{"formula": "amorphous oxide with a metal composition of In:Ga:Zn = 1:3:6", "case": "mean spectrum of 8 random O atoms, no defects, quench #1, broadening = 1 eV, energy calibrated to expt. ZnO peak", "xc": "LAK with a full core hole on r²SCAN geometries", "remark": "such values missed their lab check; a learned potential made the glass", "O K-edge absorption onset at a cross section of 0.25 Mb [eV]": 531.95, "absorption-weighted mean photon energy ⟨E⟩ at the O K edge from 528 to 548 eV [eV]": 538.53, "position of the 1st of 2 absorption peaks at the O K edge [eV]": 535.0, "O K-edge absorption peak energy (2nd of 2 peaks) [eV]": 537.1}
{"formula": "α-cristobalite SiO₂(101) surface with 4.9 single silanols/nm²", "case": "etch step (*O)3Si(OH) + H3PO4(g) → (*O)2Si(OH)(OPO(OH)2) + *OH (H3PO4 breaking the Si-O back bond), 1.63 nm² surface cell", "xc": "r²SCAN+rVV10", "remark": "not checked against measurements", "reactant adsorption energy (negative if bound) [eV]": -1.35, "E(product) − E(separated reactants) [eV]": -0.13, "E(product) − E(separated reactants) at the best site found [eV]": -0.83}
{"formula": "SiH₃ on unpassivated CoSi₂(111), Si-Co-Si trilayer-terminated", "case": "molecular adsorbate, areal density 0.91 nm⁻²", "xc": "r²SCAN+rVV10", "total Bader charge summed over the adsorbate atoms, net of nuclear charge [e]": -0.15, "work function change upon adsorption [eV]": -0.35, "size of the Hirshfeld-partitioned spin moment on the adsorbed species [μB]": 0.00}
{"formula": "gas-phase DI channel e⁻ + RuOCl₂ → 2e⁻ + RuCl₂⁺ + O", "xc": "r²SCAN-D4//ωB97X-D3(BJ)", "remark": "not checked against measurements; a ground state's spin is unsure", "thermochemical reaction threshold ΔE(0 K) [eV]": 14.03}
{"formula": "the gas-phase reaction La(iPr-fmd)3 + H2O → La(OH)(iPr-fmd)2 + HiPr-fmd", "case": "iPr-fmd: N,N'-diisopropylformamidinato", "xc": "PBE0-D3(BJ)", "remark": "not checked against measurements; the saddle lies below the separated products; the reactants first form a complex; the barrier from the reactants' complex may be much higher", "enthalpy of activation at 298 K (one step, relative to separated reactants) [kJ mol⁻¹]": -59.6, "entropic term ΔS‡ of the one-step barrier at 298 K and 1 bar, measured from separated reactants [J/(mol K)]": -161}
{"formula": "monoclinic HfO₂", "case": "manganese interstitial migration, path: the lowest for long-range travel within one plane, charge +3", "xc": "r²SCAN", "remark": "a rival form or path lies close; not checked against measurements", "migration volume (positive if pressure raises the barrier) [Å3]": 17.6}
{"formula": "tetragonal (P42/nmc) HfO2 with Mg on 3.12% of the cation sites and compensating vacancies on 1.56% of the O sites", "case": "clamped to the polar phase's (001) plane at -3% biaxial strain, in its own lowest orientation, one quasi-random Hf31MgO63 cell", "xc": "HSE06 on r²SCAN+rVV10 geometries", "remark": "not checked against measurements; the tetragonal cell is distorted, and is tetragonal only on average", "highest occupied electronic level measured from that of the polar Pca2_1 film, with energies lined up at the anions [eV]": -0.09, "conduction band edge relative to that of the polar Pca21 film, with levels aligned at the anions [eV]": 0.48}
{"formula": "ring opening of adsorbed cyclo[C(C)CCCHCHCH] to CCCHCHCHCC* on Ru(101̄5)", "xc": "r²SCAN+rVV10//rev-vdW-DF2", "remark": "the same calculation in rev-vdW-DF2 missed its lab check", "transition-state energy relative to the adsorbed reactant [eV]": 0.90}
{"formula": "step in which adsorbed CH₂CH and adsorbed O react to give adsorbed CH₂C and adsorbed OH on Ir(211)", "xc": "rev-vdW-DF2", "remark": "this method missed its lab check", "activation energy relative to the separately adsorbed reactants [eV]": 1.63}
{"formula": "perovskite modification of GdScO₃", "case": "(001) film at +3% biaxial strain, space group Cc, pseudocubic axes a ≤ b, single domain at 0 K and fixed strain", "xc": "LDA", "remark": "not checked against measurements", "effective dielectric constant perpendicular to the film plane over a ±1 MV/cm field range": 17.8, "electric-field-induced polarisation normal to the film plane at 1 MV/cm [μC/cm2]": 1.49, "capacitive energy density at 1 MV/cm (E ⊥ film plane) [J/cm³]": 0.74}
{"formula": "amorphous InGaZnO₄", "case": "O atom (bonded to 1 In, 1 Ga and 1 Zn; 3.60 Å from the defect) at an O vacancy holding one H (charge +1; as H on metal; the missing O was bonded to 1 In, 1 Ga and 1 Zn; nearest metals Zn at 1.9 Å, Ga at 2.0 Å, In at 2.2 Å, Ga at 2.6 Å and Ga at 2.9 Å)", "xc": "r²SCAN", "remark": "not checked against measurements; a learned potential made the glass; without the cell's charged background, about 0.2 eV higher per unit of positive charge; with the core hole its sign may differ", "initial-state O 1s core-level shift (CLS) from the mean O binding energy in the defect-free film [eV]": -0.40, "initial-state contribution to the O 1s binding energy shift, referenced to the same atom with no defect present [eV]": 0.11}
{"formula": "gas-phase DI channel e⁻ + OsOF₂ → 2e⁻ + OsF₂⁺ + O", "xc": "ωB97M-V//ωB97X-D3(BJ)", "remark": "not checked against measurements", "thermochemical reaction threshold ΔE(0 K) [eV]": 15.46}